First-principles data

| compound | case | theory | remark | defect-induced shift in the Ti 2p binding energy of the same atom [eV] |
|---|---|---|---|---|
| monoclinic HfO2(010) between TiN(001) electrodes with 7.5 more O per nm² | Ti atom (bonded to 1 O at 1.95 Å and 5 N at 2.01 to 2.33 Å; 2.4 Å from the defect's centre; in the electrode's outer plane) at an O vacancy (2.1 Å into the monoclinic HfO2(010) from the electrode's outer plane) in a stack | LAK ΔSCF on r²SCAN geometries | atoms' shifts narrowly missed their lab check; one small model of the interface; includes a wider rearrangement of the stack | -0.06 |